Simulation summary

Ti4C3Bi (space group R-3m), neutral Bi-site vacancy, 32-atom simulation cell / DFT-r2SCAN (remark: doubtful: the average over energy may be far from the value at the Fermi level itself, and can even change the other way) / density of states within about 0.4 eV of the Fermi level: 0.524 states/eV per atom
Ge2Si3C5, P substituting for Si (site 2 of 3) in a sheet, 1 in 12 / DFT (LDA) (remark: doubtful) / work function: 4.49 eV
Co13Au2Ni12 (space group I4/mmm), distant dopant pair / EAM (force field) / interaction energy of the pair (negative for attraction): -0.071 eV
Y4Ga2N (space group I4/mmm) / PET-OMat-S (machine-learned potential) / shear modulus (Hill average): 28.55 GPa / Young's modulus (Hill average): 75.65 GPa / elastic constant C11: 145.9 GPa / elastic constant C12: 34.28 GPa / elastic constant C13: 51.78 GPa / elastic constant C33: 90.42 GPa